First-principles data

r2SCAN meta-GGA run on monoclinic Li5GaGe2O8 (Cc, No. 9), (010) face finished: ionization energy = 6.29 eV